At the HISS level, the Cu interstitial in monoclinic HfO₂ (net spin 1 μB at charge 0 and 0 μB at charge -1) (remark: one charge is never the lowest (negative U); the host also self-traps holes; such values missed their lab check) shows a vertical emission energy for radiative capture of a hole by the defect in charge state -1 of 4.40 eV and a vertical hole photoionization energy of the defect in charge state 0 of 6.49 eV.